initially bare Ru(0001), after adsorbing 4.0 H per nm², 0.76 nm² cell / r²SCAN+rVV10 (remark: from a provisional projection) / average H-Ru ICOHP for added H at an fcc hollow site bonded to 3 Ru: -1.60 eV / average ICOBI(H–Ru) (added H at fcc site, bound to 3 Ru): 0.23